Calculated properties

α-aluminum(III) oxide, substitutional zinc impurity at the aluminum site paired with a substitutional hafnium impurity at the aluminum site (Zn_Al–Hf_Al), charge 0, atom: Hf with 6 O at 2.02 to 2.05 Å, part of the defect
functional: DFT (r2SCAN)
net Bader charge on Hf in the ground state: 2.62 e

low-density a-InGaZnO4 (ρ = 4.75 g/cm³), O atom (bonded to 2 In and 2 Zn; 3.70 Å from the defect) at interstitial H (charge +1; as a hydroxyl; nearest metals Ga at 2.4 Å, Zn at 2.6 Å, In at 2.7 Å, Ga at 3.2 Å and Zn at 3.3 Å)
functional: DFT (r2SCAN)
remark: such values missed their lab check; a learned potential made the glass; includes a lasting rearrangement of the glass
¹⁷O quadrupole coupling C_Q (eQV_zz/h): 2.15 MHz
asymmetry parameter η of the electric field gradient tensor: 0.52

TMS-functionalized α-cristobalite SiO2(101) with 2.4 O-TMS and 2.4 OH per nm², N atom (in a molecule with no bond to the surface; bonded to 3 C; one of 2 alike) of intact adsorbed 1,3-dimethylimidazol-2-ylidene, coverage 0.61 per nm²
functional: r²SCAN on r²SCAN+rVV10 geometries
remark: one of several forms of this termination
N Bader charge (ground state): -1.36 e
Bader charge on N in the core-hole state, including the charge of the hole: -1.23 e
Bader electron gain ΔN of the adsorbate in response to core ionization (overestimates the transferred charge): 0.12

amorphous In-Zn oxide (In:Zn = 1:5), In atom (with a share of the trapped electrons; neighbours O at 2.15, 2.20, 2.22 and 2.28 Å; nearest metal Zn at 2.74 Å; 2.74 Å from the defect) at an O vacancy holding one H (charge -1; as H on metal; the missing O was bonded to 1 In and 3 Zn; nearest metals Zn at 1.8 Å, Zn at 2.0 Å, Zn at 2.2 Å, In at 2.7 Å and Zn at 3.0 Å)
functional: DFT (r2SCAN)
remark: not checked against measurements; a learned potential made the glass; it may ionize in a larger cell; metals trap two of the electrons, and in HSE06 such forms are almost never as stable as charge +1; includes a lasting rearrangement of the glass; without the cell's charged background, about 0.2 eV higher per unit of positive charge; with the core hole its sign may differ
initial-state In 1s core-level binding energy shift relative to the In average in the defect-free film: 0.10 eV
In 1s binding energy shift without final-state effects, relative to the same atom in the absence of the defect: 0.03 eV

amorphous gallium-zinc oxide (2:1 Ga:Zn), O atom (bonded to 2 Ga and 1 Zn; 3.51 Å from the defect) at interstitial H (charge -1; as H on metal; nearest metals Ga at 1.6 Å, Ga at 3.3 Å, Ga at 3.4 Å, Ga at 3.5 Å and Ga at 3.5 Å)
functional: LAK on r²SCAN geometries
remark: such values missed their lab check; a learned potential made the glass; usually not the lowest form at this charge
¹⁷O quadrupole coupling C_Q (eQV_zz/h): 4.88 MHz

abstraction IrH(PF3)4(g) + Cl(g) → Ir(PF3)4(g) + HCl(g)
functional: r²SCAN-D4//ωB97X-D3(BJ)
remark: the same calculation in ωB97M-V missed its lab check on transition metals' reaction enthalpies; strong spin-orbit coupling is left out
enthalpy change of the reaction at 298 K: -94.2 kJ mol⁻¹

MoF6 on the Si-terminated (110) surface of Mo3Si precovered with 17.7 Mo/nm², 1.35 nm² cell
functional: rev-vdW-DF2
remark: it may split as it lands
shortest Mo(adsorbate)–Mo(surface) bond length: 2.97 Å
shortest F–Mo bond length between adsorbate and surface: 1.99 Å
largest Mo-F bond length inside the adsorbate: 2.28 Å

amorphous gallium-zinc oxide (1:2 Ga:Zn), O atom (bonded to 1 Ga and 2 Zn; 2.72 Å from the defect) at an O vacancy (charge 0; the missing O was bonded to 3 Ga and 1 Zn; nearest metals Ga at 1.6 Å, Ga at 1.7 Å, Ga at 2.1 Å, Zn at 2.4 Å and Ga at 3.1 Å)
functional: HSE06 on r²SCAN geometries
remark: such values missed their lab check; a learned potential made the glass
¹⁷O quadrupole coupling C_Q (eQV_zz/h): 4.27 MHz

C in Fd-3m, N on C's site next to Sn on C's site, charge 0, spin 1/2, about Cs symmetry, nucleus: N with 2 C at 1.41 Å and 1 Sn at 1.85 Å, part of the defect, 2.01 Å from the atom with the most spin
functional: hybrid DFT (HSE06)
smallest-magnitude principal value of the ¹⁴N hyperfine tensor: 119 MHz
intermediate-magnitude principal value of the ¹⁴N hyperfine tensor: 120 MHz
¹⁴N hyperfine A-tensor eigenvalue with the largest absolute value: 150 MHz
core-polarization correction to the ¹⁴N Fermi-contact hyperfine coupling: -7.92 MHz

Ga dangling bond (backed by three N) with added SH near the interface of Al2SiO5 on GaN(0001), 0.8 Å into the GaN from interface 1, the Ga face, (0001), of GaN against Al2SiO5
functional: HISS
remark: one site in one model; a metastable level in HSE06; a lower structure may be missing; the passivant also bonds to other atoms; a nearby site is lower; a lower state of another sort isn't counted; includes a wider rearrangement of the stack; its depth differs with its charge; the same calculation in HSE06 missed its lab check
thermodynamic charge-state transition energy (+2/+1) from the valence band top of GaN: 3.39 eV

aqueous [Co(C9H6NO)(H2O)4]⁺, octahedral, quartet, ligand bound by 1 phenolic O and 1 ring N; ligand, in any protonation state: 8-hydroxyquinolinate
functional: ωB97M-V/SMD//B3LYP-D4 with 12 explicit outer waters
total intrinsic atomic orbital (IAO) charge on the outer waters: 0.17 e

wurtzite aluminium nitride, substitutional zirconium impurity at the aluminum site paired with a substitutional gallium impurity at the aluminum site (Zr_Al–Ga_Al), charge 0, spin 1/2, about Cs symmetry, nucleus: N with 3 Al at 1.85 to 1.87 Å and 1 Zr at 2.14 Å, 2.14 Å from the atom with the most spin
functional: r²SCAN on HSE06 geometries
site spin magnetisation (Voronoi-cell integration): 0.052 electrons

Si vacancy near the SiO2/4H-SiC(1-100) interface, 5.6 Å into the 4H-SiC from interface 2, at a site bonded to 4 C
functional: TASK
remark: one site in one model; shallow levels aren't counted; the defect moves or rebonds away from this site
trap charge state in equilibrium with EF at Ev of 4H-SiC: 2 e
stable defect charge in the n-type limit (EF = E_CBM) of 4H-SiC: -3 e

bare β-Si3N4(0001), reaction ZrCl4 → ZrCl3* + Cl* (dissociative adsorption), 1.50 nm² cell
functional: r²SCAN+rVV10
remark: other bonds change too
change in zero-point energy from the adsorbed initial state to the transition state: -0.05 eV
zero-point energy correction to the transition-state energy relative to the separated reactants: 0.03 eV
zero-point correction to the reaction energy from the separated reactants to the product: 0.05 eV

ZrSiO4 in I41/amd, vacancy of O next to interstitial H, charge -1
functional: DFT (r2SCAN)
remark: such values missed their lab check; the frozen core may make Si's shifts 10 to 20% too large
ΔEB(Si 2p) w.r.t. perfect bulk (initial-state approx., 1 atom, 1.7 Å from defect center): -0.93 eV
ΔEB(Si 2p) w.r.t. perfect bulk (initial-state approx., 1 atom, 3.2 Å from defect center): -0.21 eV

the gas-phase oxidative addition Rh(acac) + HF → RhH(acac)F, acac: acetylacetonate
functional: transition-state theory with Eckart tunneling on PBE0-D3(BJ)//ωB97X-D3(BJ)
remark: the same calculation in ωB97M-V missed its lab check on rates; a ground state's spin is unsure; needs a change of spin, so may be far slower; another path, which needs no crossing of spins, may set the rate; may be far slower at low pressure
log10(k∞/cm³ molecule⁻¹ s⁻¹) at 100 °C on the singlet surface: -13.2
log10(k∞/cm³ molecule⁻¹ s⁻¹) at 200 °C on the singlet surface: -13.2
log10(k∞/cm³ molecule⁻¹ s⁻¹) at 300 °C on the singlet surface: -13.2
log10(k∞/cm³ molecule⁻¹ s⁻¹) at 400 °C on the singlet surface: -13.2

α-AlF3(01-12), five-coordinated site, reaction Al(OiPr)* + F* + iPrOH(g) → Al(OiPr)2* + HF(g) at a top Al atom (originally bonded to 5 F), 1.92 nm² cell
functional: r²SCAN+rVV10
remark: not checked against measurements; a state may be metastable
energy of reaction for ligand uptake: 1.02 eV

baddeleyite (zirconium(IV) oxide), substitutional nitrogen impurity at the oxygen site paired with a substitutional magnesium impurity at the zirconium site (N_O–Mg_Zr), charge 0, spin 1/2, on the O site with 3 Zr at a mean 2.09 Å, about C1 symmetry, nucleus: O with 3 Zr at 2.03 to 2.14 Å, 2.67 Å from the atom with the most spin
functional: hybrid DFT (HSE06)
isotropic hyperfine parameter a for ¹⁷O: -12.2 MHz
¹⁷O anisotropic hfi parameter (A∥ − a)/2: -5.58 MHz
CQ(¹⁷O): -0.59 MHz
ηQ: 0.70
site spin magnetisation (Voronoi-cell integration): 0.033 electrons
s contribution to the site's PAW-sphere spin magnetisation: 0.002 electrons

restructured C54 TiSi2(001) with 23.0 O nm⁻² adsorbed on the initially bare surface, reaction 1/2 O2(g) → O(surface), 1.57 nm² cell
functional: r²SCAN+rVV10
remark: not checked against measurements; a rebuilt layer, which a real surface needn't reach
average reaction energy from zero to this coverage: -4.36 eV
mean reaction energy between 15.3 nm⁻² and this coverage: -4.46 eV

tantalum monoarsenide in I4_1md, #109, free-standing (001) slab, 1.17 nm thick,, 8 atomic layers, unlike faces with the top one Ta-terminated, with 8.4 N atoms/nm² adsorbed in an ordered layer on the top face
functional: RPBE on rescaled r²SCAN geometries
remark: not checked against measurements
[E(slab + n N) − E(slab) − (n/2) E(N2)]/n without ZPE: -1.10 eV

disilicon dinitride oxide in Cmc2_1, #36, substitutional antimony impurity at the silicon site (Sb_Si), net spin 1 μB at charge -2 and 0 μB at charge -3, in a metastable form at charge -2
functional: DD-r²SCAN
remark: one charge is never the lowest (negative U); the same atoms are lower as another defect; such values missed their lab check
0 K emission peak width (FWHM) for capture of a VBM hole by the -3 charge state: 0.57 eV

diamond cubic Si in Fd-3m, Au on Si's site next to interstitial Na, charge +1, spin 1/2, about Cs symmetry, nucleus: Si with 4 Si at 2.35 to 2.47 Å and 1 Na at 2.77 Å, 4.46 Å from the atom with the most spin, mean of 2 alike
functional: DD-PBE0 on HSE06 geometries
remark: the ground state is unsure; the isotropic part lacks core polarization
²⁹Si Fermi contact term: -8.21 MHz
anisotropic ²⁹Si hyperfine constant b (A∥ = a + 2b): -2.41 MHz

a shorted capacitor of polar (Pca21) ZrO2 (111) between Ru(0001) electrodes, 6 cation planes thick, hcp Ru strained to fit the film, abrupt single-domain model, polarization counted from cubic fluorite, with 1 O removed for each outermost cation at its top interface, polarized away from the top interface
functional: r²SCAN+rVV10
remark: not checked against measurements
bulk-normalized out-of-plane polarization at the film's midplane: 120 %

AlGaSb2 in P-4m2, #115, tantalum at an interstitial site (Ta_i), an ordered alloy
functional: hybrid DFT (HSE06)
remark: a lower state may be missing; spin-orbit coupling matters here, and is left out; less sure for a partly filled d or f shell; this method missed its lab check
(+1/+2) defect level above the top of the valence band: 0.49 eV
(+1/+2) defect level below the bottom of the conduction band: 0.60 eV
(0/+1) defect level above the top of the valence band: 0.83 eV
(0/+1) defect level below the bottom of the conduction band: 0.27 eV